First-principles data

Within PET-OMat-S (machine-learned potential), MnAl3 (P42/mnm, No. 136) is found to have a lowest Γ-point phonon frequency excluding acoustic modes (imaginary reported as negative) of 56.02 cm^-1.